Ga2ZnPt2NiZr3 (#38) by DFT-r2SCAN -> real dielectric function ε_1(633 nm) 4.5, ε″(633 nm) 28
AlCa (#63) by DFT-r2SCAN -> real dielectric function ε_1(633 nm) -7.9, ε″(633 nm) 14